First-principles data

Calculations on K<sub>2</sub>TiRuO<sub>6</sub> (space group Fm-3m) with r2SCAN+D3(BJ)-ATM yield a density of states within about 0.2 eV of the Fermi energy of 0.453 states/eV per atom.